First-principles data

At the r2SCAN+rVV10 level, EuI2F [P63/mmc, #194] shows a mean atomic volume of 29.5 Å^3/atom.
According to r2SCAN+rVV10, Ga3AsTe3 [Cm, #8] has a mean atomic volume of 28.3 Å^3/atom.
At the DFT-r2SCAN level, Y5Co4 [C2/m, #12] shows a mean atomic volume of 21.9 Å^3/atom.
At the r2SCAN+U level, KHgUBr6 [P-31c] shows a mean atomic volume of 42.5 Å^3/atom.